First-principles data

Q: What does a learned potential give for La5DyAl2 [Amm2] (pair: Dy La)?
A: The cost of the cheapest exchange of two atoms by a learned potential, in cells that it relaxed and DFT didn't is -0.07 eV and the height of the lowest other order in the smallest cells, or in any if it lies clearly below the crystal, by a learned potential, in cells that it relaxed and DFT didn't is -4 meV per atom.